hybrid DFT (HSE06) predicts that Hg4BeTe5 (I-4) has a formation energy of -0.31 eV per atom.